[PBEsol] HgSn2MgSe4 [Imma, No. 74], Imma atomic arrangement with 46% mixed pairs: D(E) averaged from about 0.4 eV below to about 0.4 eV above E_F = 0.220 states/eV per atom, ΔE relative to the P2/m configuration = 0.213 meV/atom
[MGGAC] SiCP2 [P21, No. 4]: D(E) averaged from about 0.4 eV below to about 0.4 eV above E_F = 0.201 states/eV per atom
[r2SCAN+D3(BJ)] TaSe5 [Cmcm, No. 63]: D(E) averaged from about 0.4 eV below to about 0.4 eV above E_F = 0.333 states/eV per atom
[HSE06] Y5LaAs6 [C2/m, No. 12], +2% equibiaxial strain in (010): D(E) averaged from about 0.4 eV below to about 0.4 eV above E_F = 0.060 states/eV per atom
[PBEsol] FeSnPb [Ima2], spins ferromagnetic: D(E) averaged from about 0.4 eV below to about 0.4 eV above E_F = 0.722 states/eV per atom, spin polarization ratio near the Fermi energy = -30.55 %, largest on-site spin moment = 2.032 Bohr magnetons
[HSE06] Mo4Cu3O12 [Im-3]: D(E) averaged from about 0.4 eV below to about 0.4 eV above E_F = 0.219 states/eV per atom
[vdW-DF] Co6TiGe6 [P6/mmm, No. 191], -1.5% uniaxial strain parallel to [0001]: D(E) averaged from about 0.4 eV below to about 0.4 eV above E_F = 0.891 states/eV per atom, total energy per atom referenced to zero strain = 2.164 meV/atom, uniaxial normal stress (compression negative) = -3.820 GPa
[r2SCAN] La4Pd3Rh [Cm], Cc order: D(E) averaged from about 0.4 eV below to about 0.4 eV above E_F = 0.682 states/eV per atom, ΔE relative to the Cm configuration = -3.498 meV/atom